Within r2SCAN+rVV10, a (0001) slab in vacuum with 7 cation layers cleaved from bulk wurtzite GaN (space group P6_3mc) (no adsorbates) (remark: not checked against measurements) is found to have an average bond length d<sub>avg</sub> in cation layer 7 counted from the face on the positive side of the polarization of 1.895 Å.
A substitutional La impurity at the Hf site complexed with an O vacancy (LaHf–VO) in monoclinic hafnium(IV) oxide (P2<sub>1</sub>/c) (charge -2, spin 1/2, on the O site with 3 Hf at a mean 2.08 Å, about C1 symmetry, nucleus: Hf with 7 O at 2.05 to 2.24 Å, 3.53 Å from the atom with the most spin) was studied in r2SCAN on HSE06 geometries (remark: hardly checked against measurements for such a metal; the orbital term is left out, and may be large; the isotropic part lacks core polarization), where its ¹⁷⁷Hf Fermi contact hyperfine interaction equals 14.0 MHz and its dipolar ¹⁷⁷Hf hyperfine coupling constant T (A∥ = a<sub>iso</sub> + 2T) equals 0.52 MHz.
Within scalar-relativistic MP2, an isolated pair of neutral Mg and Ta atoms (lowest electronic state found, relative to the separate atoms) (remark: not checked against measurements; lacks spin-orbit coupling, which matters here) is found to have a pair interaction energy at an interatomic distance of 0.9 Å of 160.1 eV, a pair interaction energy at an interatomic distance of 1 Å of 107.0 eV, a pair interaction energy at an interatomic distance of 1.1 Å of 70.63 eV, a pair interaction energy at an interatomic distance of 1.2 Å of 46.92 eV, a pair interaction energy at an interatomic distance of 1.3 Å of 31.67 eV and a pair interaction energy at an interatomic distance of 1.4 Å of 21.86 eV.
gaseous SiH3(hmds) (name: (bis(trimethylsilyl)amino)silane) was studied in r2SCAN-D4//ωB97X-D3(BJ) (remark: not checked against measurements), where its first vertical ionization energy equals 8.31 eV and its ionization energy (adiabatic) equals 7.98 eV.
Within B2GP-PLYP-D3(BJ)//ωB97X-D3(BJ), the gas-phase dissociative ionization e⁻ + PdCpF → PdCp⁺ + F + 2 e⁻ (remark: not checked against measurements; a ground state's spin is unsure) is found to have a thermodynamic threshold energy at 0 K of 10.47 eV.
The reaction HfCp(NMe2)3 → C11H22HfN3* + H* (by C-H scission; HfCp(NMe2)3 = (cyclopentadienyl)tris(dimethylamido)hafnium) at a full inhibitor layer of acetylacetone (enol) (bound by Hacac → C5H7O2* + ½ H2; 2.7 per nm²) on Cu (111), bare (cell footprint 1.48 nm²) was studied in rev-vdW-DF2//r2SCAN+rVV10 (remark: not checked against measurements; a product has no bond to the surface, and might desorb; the inhibitors move aside, over an unknown barrier), where its adsorbed-product state energy with respect to the isolated reactants equals 0.44 eV.
A C atom (in C12H15Hf; bonded to H, 2 C and Hf; one of 8 alike) of the adsorbed product of the step O-Hf(MeCp)2(OMe)* → O-HfH(MeCp)2* + H2C=O (earlier: Hf(MeCp)2Me(OMe) binds at O-H and loses Me as CH4) on SiO<sub>2</sub>(101) (α-cristobalite, single SiOH: 4.9 nm⁻²) (coverage 0.61 × 10¹⁴ cm⁻²) was studied in PBEsol ΔSCF on r2SCAN+rVV10 geometries (remark: its lab check passed, but had no case like this; the product may have lower forms), where its C 1s core-level binding energy (CLBE, from the surface's pre-adsorption vacuum level, aligned to one measured peak) equals 290.26 eV.
Within dielectric-dependent range-separated hybrid r2SCAN, intralayer C interstitial in free-standing monolayer 1T-PtSe<sub>2</sub> (remark: the same atoms are lower as another defect; such values missed their lab check) is found to have a charge-state transition level (+/0) referenced to the VBM of 0.82 eV, a charge-state transition level (+/0) under the CBM of 1.65 eV, a (+1/0) transition level referenced to vacuum of -5.62 eV, a charge-state transition level (0/-) referenced to the VBM of 1.79 eV, a charge-state transition level (0/-) under the CBM of 0.69 eV and a (0/-1) transition level referenced to vacuum of -4.65 eV.
Within ωB97M-V//ωB97X-D3(BJ), the gas-phase dissociative ionization e⁻ + ZrF3Cl → ZrF3⁺ + Cl + 2 e⁻ (remark: not checked against measurements) is found to have a thermodynamic threshold energy at 0 K of 12.97 eV.
Within rev-vdW-DF2, CHNH<sub>2</sub> on Rh(111) is found to have a shortest C-Rh distance (adsorbate C, surface Rh) of 2.03 Å, a shortest N-Rh distance (adsorbate N, surface Rh) of 2.11 Å, a C–H bond length in the adsorbate of 1.10 Å, a C–N bond length in the adsorbate of 1.47 Å and a N–H bond length in the adsorbate of 1.03 Å.
O2 on Se's site in free-standing monolayer 2H-MoSe2 was studied in dielectric-dependent range-separated hybrid r2SCAN (remark: a charge is only barely stable), where its q at E<sub>F</sub> = E<sub>VBM</sub> + E<sub>g</sub>/2 equals 0.00 e, its q<sub>max</sub> (stable charge states) equals 1 e and its most negative stable charge state equals -1 e.
Within ωB97M-V/C-PCM//B3LYP-D4 with no outer waters, the aqueous equilibrium [Sn(OH)6]²⁻ + C3H4O4 ⇌ [Sn(C3H2O4)(OH)4]²⁻ + 2 H2O (ligand, in any protonation state: malonate) (remark: not checked against measurements, and ωB97M-V/SMD's mean absolute error on binding constants is 8.1 log units) is found to have a log K at 25 °C of 20.0.
cyclo[CCCH<sub>2</sub>CH<sub>2</sub>CCHCH<sub>2</sub>CH]* + O* → cyclo[CCCH<sub>2</sub>CH<sub>2</sub>CCCH<sub>2</sub>CH]* + OH* on Ru(0001) was studied in rev-vdW-DF2 (remark: not checked against measurements), where its energy change of the surface reaction, each species adsorbed on its own equals 0.35 eV.
Within optB88-vdW on rev-vdW-DF2 geometries, an ordered monolayer of the thiol C12H23F3S (R-SH → RS* + ½ H2, R = 12,12,12-trifluorododecyl) on bare (110)-oriented tungsten surface (areal density 4.04 nm⁻², 2-molecule supercell) (remark: this kind of calculation missed its lab check; such changes were mostly too negative; noisy by about 0.05 eV) is found to have a coating-induced work function change of -0.94 eV.
the gas-phase reaction AsEt3 → AsHEt2 + C2H4 was studied in r2SCAN-D4//PBE0-D3(BJ) (remark: not checked against measurements), where its ΔH‡_298K for a single step equals 245.7 kJ/mol.
Within ωB97M-V//ωB97X-D3(BJ), the gas-phase dissociative electron attachment e⁻ + YHEt2 → YEt2 + H⁻ (remark: not checked against measurements) is found to have a thermodynamic threshold energy at 0 K of 2.47 eV.
Within RPBE + Boltzmann transport with electron-phonon scattering, Li2CdPb (Fm-3m) (remark: the same calculation in r2SCAN missed its lab check) is found to have an electron-phonon resistivity ρ<sub>e</sub>-ph at T = 295 K of 19.0 μΩ cm and an EMFP at 295 K (ρλ product / phonon-limited resistivity) of 5.98 nm.
Within RPBE ΔSCF on r2SCAN+rVV10 geometries, a surface Ru atom (bonded to H, 6 Al and 4 Ru, and to C and Al of the adsorbate; 0.2 Å above the adsorbate-free surface's top heavy atom) beside intact adsorbed AlEt3 on bare RuAl(110) (coverage 1.00 per nm²) (remark: its lab check passed, but had no case like this; its calibration, in a metal, may not carry over) is found to have a binding energy of the Ru 3d5/2 photoemission line (zero at the Fermi level, calibrated using one measured line) of 278.86 eV.
Within r²SCAN, an O atom (bonded to 3 In at 2.02 to 2.05 Å) in amorphous In2O3 (defect-free, quenched sample 2) (remark: such values missed their lab check; a learned potential made the glass) is found to have a ¹⁷O quadrupolar coupling constant C_Q of 5.52 MHz and a quadrupole asymmetry parameter η of 0.31.
Within LDA, anatase TiO<sub>2</sub> co-doped with 2 Y and 1 Mo on Ti sites per 8 formula units (lowest in energy of the arrangements tried, cell shape and volume relaxed, space group P1, parent anatase cell axes with a ≤ b) (remark: the same calculation in PBEsol on the r2SCAN+rVV10 structure missed its lab check; the anatase cell is partly reconstructed) is found to have an aa component of the electronic dielectric tensor of 5.61, an ε^∞_bb of 6.01 and an ε<sub>∞</sub> (E ∥ c) of 5.20.
Within r2SCAN+rVV10, the MoN/o-Hf<sub>0.5</sub>Zr<sub>0.5</sub>O<sub>2</sub>/MoN stack in short circuit ((001)-oriented Pca2_1 film, N-terminated (0001) electrodes) (8 cation planes thick, ordered alloy, NiAs-type MoN strained to fit the film, abrupt single-domain model, polarization counted from cubic fluorite, planes counted from the interface that the polarization points away from) (remark: not checked against measurements; the electrode is strained by up to 8.1%; an electrode reconstructed) is found to have a mean cation Bader charge q<sub>Bader</sub> in cation plane 1 of 2.63 e, a mean cation Bader charge q<sub>Bader</sub> in cation plane 2 of 2.67 e, a mean cation Bader charge q<sub>Bader</sub> in cation plane 3 of 2.67 e, a mean cation Bader charge q<sub>Bader</sub> in cation plane 4 of 2.67 e, a mean cation Bader charge q<sub>Bader</sub> in cation plane 5 of 2.67 e and a mean cation Bader charge q<sub>Bader</sub> in cation plane 6 of 2.67 e.
Within r2SCAN on r2SCAN+rVV10 geometries, a Cl atom (bonded to Hf, and to Ga of the surface) of intact adsorbed HfCl4 on bare amorphous InGaZnO4 (coverage 0.86 per nm²) (remark: one small patch, and a learned potential made the glass) is found to have a Bader charge on Cl in the ground state of -0.62 e, a Bader charge of Cl with the core hole (hole charge included) of 0.06 e and an adsorbate's uptake of Bader electrons in response to core ionisation (overstates the charge transfer) of 0.20.
An O atom (neighbours Ga at 1.79 Å (which has 4 O), Ga at 1.88 Å (3 O), Zn at 2.03 Å (6 O); 2.68 Å from the defect) at an O vacancy (charge 0; the missing O was bonded to 1 In and 2 Ga; nearest metals Ga at 1.2 Å, In at 1.9 Å, Ga at 2.1 Å, Ga at 3.3 Å and Zn at 3.4 Å) in amorphous oxide with a metal composition of In:Ga:Zn = 2:1:2 was studied in r²SCAN (remark: such values missed their lab check; a learned potential made the glass; it may ionize in a larger cell), where its ¹⁷O quadrupolar coupling constant C_Q equals 4.65 MHz and its quadrupole asymmetry parameter η equals 0.72.
Within ωB97M(2)//PBE0-D3(BJ), the gas-phase reaction Sc(OMe)3 → ScH(OMe)2 + HCHO (remark: not checked against measurements; the saddle lies below the separated products) is found to have a ΔH‡_298K for a single step of 182.2 kJ/mol.
Interstitial Ge in MgO (Fm-3m) (in the lowest form on its migration path) was studied in GGA-PBEsol (remark: not checked against measurements), where its lowest of the three principal elastic dipole components, charge +2, Fermi level pinned to the VBM (positive = lattice dilation) equals 26.9 eV, its elastic dipole P<sub>mid</sub> (intermediate eigenvalue, positive for outward expansion of the crystal), charge +2, E<sub>F</sub> = VBM equals 26.9 eV and its highest elastic dipole principal value for the defect with charge +2, Fermi level at the top of the valence band (expansion positive) equals 37.7 eV.
Within r2SCAN-D4/SMD//B3LYP-D4, rupture of the Si–O linkage of Si(OH)<sub>2</sub>F-OSiH<sub>3</sub> (a molecular model of SiO<sub>2</sub>) on attack by HF together with CH3COOH in water (explicit solvation by 3 extra waters, 1 molar etchant in preassociated form, associative channel) (remark: this method missed its lab check; the change with temperature is unreliable) is found to have a log10 of the per-bond transition state theory rate in s⁻¹ at 80 °C with 1 M preformed etchant complex of 6.3.
Within r2SCAN+rVV10, oxygen-deficient ferroelectric o-phase HfO<sub>2</sub> (Pca2_1), uncompensated, O-site vacancy fraction 3.12% ((111) film at -2% biaxial strain, Hf32O62 cell, uniform polarization reversal with the polar and spacer layers swapping roles) (remark: not checked against measurements) is found to have an energy barrier to polarisation reversal, ΔE<sub>b</sub> of 69.4 meV per formula unit, a ΔE between final and initial polarization states, E<sub>final</sub> − E<sub>initial</sub>, with dopants kept on their original sites of 13.0 meV per formula unit, a ½ΔP on switching, c-axis component of 59.0 μC/cm2 and a projection of the spontaneous electric polarisation onto the film normal of 35.3 μC/cm2.
the first intermediate in the cleavage of the Si–O bond of the SiO<sub>2</sub> cluster model Si(OSiH<sub>3</sub>)<sub>2</sub>(OH)-OSiH<sub>3</sub> by NH<sub>3</sub> in aqueous solution (3 further explicit waters, etchant at 1 mol/L, associative path; at this point: adduct) was studied in B3LYP-D4/C-PCM, where its Si–O distance to the leaving group equals 1.670 Å, its new-bond length d(Si–N) equals 2.004 Å and its angle of the new bond relative to the bond to the leaving group equals 85 degrees.
wurtzite GaN alloyed with Mg and Hf at 8.33% and 8.33% of the cation sites, respectively ((0001) film, ε<sub>xx</sub> = ε<sub>yy</sub> = -2%, single SQS cell (Ga<sub>40</sub>Mg<sub>4</sub>Hf<sub>4</sub>N<sub>48</sub>)) was studied in r2SCAN+rVV10, where its average volume per cation equals 22.79 Å³, its c/a ratio equals 1.662, its internal parameter u averaged over the cell equals 0.3742 and its σ<sub>∥</sub> (mean in-plane stress, tensile positive) equals -8.3 GPa.
Within r2SCAN on r2SCAN+rVV10 geometries, the reaction Si-O + H2O → Si-OH + H-O of one molecule with one Si-O bond in porous organosilicate glass (SiCOH) with a CH3:Si ratio of 2:3 (Si<sub>27</sub>C<sub>18</sub>O<sub>45</sub>H<sub>54</sub> model) (scissile bond 1.63 Å, one site picked for low product energy, Si reaction center bound to 3 O and 1 C, departing O bound to 2 Si at 160° from the scissile bond) (remark: the same calculation in r2SCAN+rVV10 missed its lab check on reaction energies; the glass is a bond-switching model) is found to have an overall reaction energy from the free gas molecule and guest-free glass to the product (negative if downhill) of -0.33 eV.
Within HSE06 (relaxed in HSE06), H_i in a-In-Ga-Zn-O (In:Ga:Zn = 1:2:1) (Δμ = 0 relative to ½H<sub>2</sub>, E<sub>F</sub> = CBM, sample 1 with 171 atoms) (remark: a learned potential made the glass; not checked against measurements) is found to have a formation energy of the most favorable site in the +1 charge state of -0.80 eV and a lowest formation energy over sites at charge -1, considering only hydride configurations at -1 of 0.40 eV.
Within scalar-relativistic r2SCAN, an isolated pair of neutral Hg and Tl atoms (lowest electronic state found) is found to have a highest occupied molecular orbital energy at a separation of 2.8 Å of -3.18 eV.